Computed values

Formula & Symmetry & Case & Functional & Result \\
\hline
Ti2N2ClBr & Pmm2 & - & r2SCAN+rVV10 & formation energy per atom -1.82 eV atom⁻¹ \\
germanium-IV(110) surface & - & 7.4 Å film, hydrogen-capped & DFT-r2SCAN & centre-to-centre vertical distance between the film's highest and lowest atoms other than hydrogen 7.023 Å; shortest distance between non-H atoms 2.394 Å \\